With HSE06, we obtain for interstitial O in amorphous InGaZnO4 (at a site where it rests at charge 0 as a peroxide ion, with O bonded to Ga at 1.84 Å, In at 2.18 Å, and O bonded to Zn at 1.98 Å, Zn at 2.02 Å) (remark: a learned potential made the glass; not checked against measurements, and a related check on crystals missed; a single hole may be bound too weakly; one site in one model) a (-/0) charge transition level below the CBM of 0.65 eV, a (2-/-) charge transition level below the CBM of 1.34 eV, a (-/0) charge transition level above the VBM of 2.00 eV and a (2-/-) charge transition level above the VBM of 1.32 eV.